At the PET-OMAD-S (machine-learned potential) level, ScTi6V (space group P-6m2) shows a modulus of rigidity (Hill average) of 46.99 GPa, a Hill-averaged Young's modulus of 122.6 GPa, a c11 of 170.0 GPa, a c12 of 72.92 GPa, a c13 of 65.74 GPa and a c33 of 191.9 GPa.